Simulation summary

| crystal | symmetry | method | result |
|---|---|---|---|
| Mn3Fe(PO4)4 | Pm | r2SCAN+U | second-order elastic constant C46 2.2 GPa |
| PuSnCl5 | P2_1/m | HSE06 hybrid DFT | computed smallest direct gap 3.21 eV |